## alpha-SnSe (No. 62), antimony at the tin position, under the most favorable growth conditions for the defect
r2SCAN+rVV10 with HSE06 band edges results
defect formation energy at the valence band maximum (q = +1): -0.26 eV
defect formation energy at the valence band maximum (q = 0): 0.78 eV